DFT results

Formula & Space group & Theory & Inverse screening length [Å⁻¹] \\
\hline
monoclinic ZnBe$_{2}$Si$_{3}$N$_{6}$ & #5 & a fit to the RPA's screening (on r2SCAN's bands) & 1.47 \\
cubic Si(CN$_{2}$)$_{2}$ & #224 & a fit to the RPA's screening (on r2SCAN's bands) & 1.08 \\
rhombohedral TlAgF$_{4}$ & #166 & a fit to the RPA's screening (on r2SCAN's bands) & 1.33 \\
monoclinic Rb$_{3}$Y$_{2}$(AsO$_{4}$)$_{3}$ & #15 & a fit to the RPA's screening (on r2SCAN's bands) & 1.36 \\